Simulation summary

Task: estimate the LAK result for tetragonal TiV₂H₄ (space group No. 88) (remark: doubtful: it includes the strain energy of another functional's geometry).
Answer: E_form -0.28 eV per atom

Q: What does vdW-DF-C09 give for a (10-10) film of BaMg2 (about 11 Å thick, with In for the outermost Mg)?
A: The theoretical energy band gap is 0.00 eV.